First-principles data

| crystal | case | theory | remark | change in the ferromagnetic slab's spin moment on coating [μB per molecule] |
|---|---|---|---|---|
| bare Ni(111) surface | ordered monolayer of the carboxylic acid C12H25NO2 (R-COOH → RCOO* + ½ H2, R = 11-aminoundecyl), surface density 4.81 molecules per nm², 1 in each cell | optB88-vdW on rev-vdW-DF2 geometries | not checked against measurements; uncertain by about 0.2 μB | 0.2 |